NbBr₅ on Si-terminated NbSi₂(101̄2) with a preadsorbed N(CH₃)₂ density of 3.3 × 10¹⁴ cm⁻², in-plane cell area 1.53 nm² by rev-vdW-DF2 (remark: the layer rearranges into a higher form than its reference, and a lower one may exist; it may split as it lands; the search may have missed a lower arrangement of the layer) → closest Nb(ads)–Si(surf) contact 2.57 angstrom, closest Br(ads)–Nb(surf) contact 2.81 angstrom, closest Br(ads)–Si(surf) contact 2.51 angstrom, maximum Nb-Br bond length within the adsorbate 2.79 angstrom